1. half-Heusler HfRhAs: HSE06 hybrid DFT theoretical band gap 1.0 eV
2. YSe2 (space group P4/nmm): GGA-PBE shear modulus 35 GPa, Young's modulus 91 GPa
3. FeGaF6 (space group P21/c): r2SCAN meta-GGA largest atomic moment 4.00 μB, magnetisation 0.00 T, lead of parallel spins over the best other order -125 meV per magnetic atom
4. orthorhombic CaMgAlF7 (space group Imma): r2SCAN meta-GGA density 3.03 g/cm³, cohesive energy 5.29 eV/atom
5. orthorhombic Bi3CuO4Br2 (space group Amm2): r2SCANh energy of formation -1.1 eV/atom
6. hexagonal Yb5Si3C (space group P63/mcm): r2SCAN meta-GGA energy of formation -0.5 eV/atom
7. tetragonal ZrNTe (space group P4/nmm): r2SCAN+rVV10 density 5.87 g/cm³, energy above competing phases 179 meV/atom, cohesive energy 5.67 eV/atom, states at Fermi level 0.25 per eV per atom
8. monoclinic WTeSe (space group Pm): HSE06 hybrid DFT theoretical least direct gap 1.49 eV